PBEsol run on Hf3ZrO8 in Pmm2, +0.5% strain applied along the [001] axis finished: computed electronic band gap = 4.35 eV
MACE-MPA-0 (machine-learned potential) run on Ba2LaRuO6 in P-1 finished: formation energy per atom = -2.52 eV/atom
PBEsol run on Fe2AsO5 in I41/amd, on the lattice of Fe2PO5 finished: mean distance to the closest neighbouring atom = 1.789 angstrom, ⟨d⟩ from the As site to its 4 NNs = 1.671 angstrom
LDA run on Li2I3 in R-3c, at 2 GPa finished: density of states within about 0.2 eV of the Fermi energy = 0.901 states/eV per atom